Calculations on the reaction SiCl4(g) → SiCl3* + Cl* (dissociative adsorption; SiCl3 goes to the C atom and Cl to the Si atom) at an atom of a step's edge and the lower terrace's nearest (bare Si and bare C) on otherwise hydrogen-terminated 4H-SiC(000-1) surface with steps one bilayer high (cell cross-section 2.62 nm² parallel to the surface) with r2SCAN+rVV10 yield a product-state bond length of the newly formed Si–C bond of 2.12 angstrom and a product-state bond length of the newly formed Cl–Si bond of 2.10 angstrom.

Calculations on the etch step (*Si)2(*SiH)SiH + CF2(g) → (*Si)(*SiH)SiH-CF2-*Si (CF2 inserting into the Si-Si back bond) on H-terminated Si(100)-(2×1), one H per dimer atom (simulation cell with a 1.18 nm² cross-section parallel to the surface) with r2SCAN+rVV10 yield a length of the new Si-C bond in the product (shorter of two) of 1.90 Å and a length of the new Si-C bond in the product (longer of two) of 1.96 Å.